Simulation summary

compound & symmetry & system & functional & remark & result \\
\hline
ScPt2Si & Cmcm & r²SCAN geometry, a < c < b setting & r2SCAN + spin-orbit coupling & - & product ρλ of resistivity and mean free path (constant mean free path, along a) 13.1 ×10⁻¹⁶ Ω m²; product ρλ of resistivity and mean free path (constant mean free path, along b) 35.7 ×10⁻¹⁶ Ω m²; product ρλ of resistivity and mean free path (constant mean free path, along c) 38.5 ×10⁻¹⁶ Ω m²; product ρλ of resistivity and mean free path (constant mean free path, from the conductivity's mean over directions) 23.0 ×10⁻¹⁶ Ω m² \\
hexagonal Laves phase LaOs2 & - & after r2SCAN structural relaxation & DFT (PBEsol) & - & product ρλ of resistivity and mean free path (constant mean free path, along a) 11.7 ×10⁻¹⁶ Ω m²; product ρλ of resistivity and mean free path (constant mean free path, along c) 12.2 ×10⁻¹⁶ Ω m²; product ρλ of resistivity and mean free path (constant mean free path, from the conductivity's mean over directions) 11.9 ×10⁻¹⁶ Ω m² \\
Pb2Bi2Te5 & P-3m1 & after r2SCAN structural relaxation & r2SCAN meta-GGA & without dispersion, so weakly bound layers or chains may lie too far apart; its Fermi surface is small, so slight doping could change this greatly; it has a gap, or nearly one, in some functional, so may be no metal & product ρλ of resistivity and mean free path (constant mean free path, along a) 256 ×10⁻¹⁶ Ω m²; product ρλ of resistivity and mean free path (constant mean free path, along c) 861 ×10⁻¹⁶ Ω m²; product ρλ of resistivity and mean free path (constant mean free path, from the conductivity's mean over directions) 334 ×10⁻¹⁶ Ω m² \\
B2 CaHg & - & after r2SCAN structural relaxation & DFT (PBEsol) & - & product ρλ of resistivity and mean free path (constant mean free path) 10.7 ×10⁻¹⁶ Ω m² \\
La7Pd3 & P6_3mc & after r2SCAN structural relaxation & r2SCAN + spin-orbit coupling & - & product ρλ of resistivity and mean free path (constant mean free path, along a) 40.7 ×10⁻¹⁶ Ω m²; product ρλ of resistivity and mean free path (constant mean free path, along c) 23.0 ×10⁻¹⁶ Ω m²; product ρλ of resistivity and mean free path (constant mean free path, from the conductivity's mean over directions) 32.4 ×10⁻¹⁶ Ω m² \\
Ti2AlC MAX phase & P63/mmc & r2SCAN structure & r2SCAN meta-GGA & - & product ρλ of resistivity and mean free path (constant mean free path, along a) 12.4 ×10⁻¹⁶ Ω m²; product ρλ of resistivity and mean free path (constant mean free path, along c) 51.4 ×10⁻¹⁶ Ω m²; product ρλ of resistivity and mean free path (constant mean free path, from the conductivity's mean over directions) 16.6 ×10⁻¹⁶ Ω m² \\
Rb & Im-3m & r2SCAN structure & DFT (PBEsol) & - & product ρλ of resistivity and mean free path (constant mean free path) 26.4 ×10⁻¹⁶ Ω m² \\
Ni3Sn & Pmmn & axes labelled so that a is shorter than b & r2SCAN meta-GGA & not checked against measurements & product ρλ of resistivity and mean free path (constant mean free path, along a) 8.78 ×10⁻¹⁶ Ω m²; product ρλ of resistivity and mean free path (constant mean free path, along b) 12.8 ×10⁻¹⁶ Ω m²; product ρλ of resistivity and mean free path (constant mean free path, along c) 9.67 ×10⁻¹⁶ Ω m²; product ρλ of resistivity and mean free path (constant mean free path, averaged over directions) 10.2 ×10⁻¹⁶ Ω m² \\
Cs3Cu8Se6 & C2/m & r²SCAN geometry, b < c < a setting & LAK & - & product ρλ of resistivity and mean free path (constant mean free path, from the conductivity's mean over directions) 58.8 ×10⁻¹⁶ Ω m² \\
Lu2Pd2Pb & P4/mbm & after r2SCAN structural relaxation & r2SCAN meta-GGA & - & product ρλ of resistivity and mean free path (constant mean free path, along a) 17.9 ×10⁻¹⁶ Ω m²; product ρλ of resistivity and mean free path (constant mean free path, along c) 10.7 ×10⁻¹⁶ Ω m²; product ρλ of resistivity and mean free path (constant mean free path, from the conductivity's mean over directions) 14.6 ×10⁻¹⁶ Ω m² \\
Au & Fm-3m & - & RPBE & not checked against measurements & product ρλ of resistivity and mean free path (constant mean free path) 8.82 ×10⁻¹⁶ Ω m² \\
B20 RhSi & P2_13 & - & DFT (PBEsol) & not checked against measurements & product ρλ of resistivity and mean free path (constant mean free path) 74.9 ×10⁻¹⁶ Ω m² \\
Lu6MoSb2 & P-62m & r2SCAN structure & LAK & without dispersion, so weakly bound layers or chains may lie too far apart & product ρλ of resistivity and mean free path (constant mean free path, along a) 88.0 ×10⁻¹⁶ Ω m²; product ρλ of resistivity and mean free path (constant mean free path, along c) 198 ×10⁻¹⁶ Ω m²; product ρλ of resistivity and mean free path (constant mean free path, from the conductivity's mean over directions) 108 ×10⁻¹⁶ Ω m² \\
L12 ZrIr3 & - & after r2SCAN structural relaxation & r2SCAN meta-GGA & - & product ρλ of resistivity and mean free path (constant mean free path) 8.41 ×10⁻¹⁶ Ω m² \\
CsAuCl3 & Pm-3m & r2SCAN structure & HSE06 hybrid DFT & without dispersion, so weakly bound layers or chains may lie too far apart & product ρλ of resistivity and mean free path (constant mean free path) 30.7 ×10⁻¹⁶ Ω m² \\
YPdGa2 & Cmcm & r²SCAN geometry, a < c < b setting & HSE06 hybrid DFT & - & product ρλ of resistivity and mean free path (constant mean free path, along a) 14.4 ×10⁻¹⁶ Ω m²; product ρλ of resistivity and mean free path (constant mean free path, along b) 17.5 ×10⁻¹⁶ Ω m²; product ρλ of resistivity and mean free path (constant mean free path, along c) 16.0 ×10⁻¹⁶ Ω m²; product ρλ of resistivity and mean free path (constant mean free path, from the conductivity's mean over directions) 15.8 ×10⁻¹⁶ Ω m² \\